Calculated properties

r²SCAN run on amorphous InGaZnO₄ generated with a cooling rate of 3 K/ps, O atom (bonded to 2 In, 1 Ga and 1 Zn at 1.85 to 2.19 Å), pristine, quenched model 8 (remark: such values missed their lab check; a learned potential made the glass) finished: quadrupole coupling C_Q of ¹⁷O = 2.23 MHz, field-gradient asymmetry η = 0.24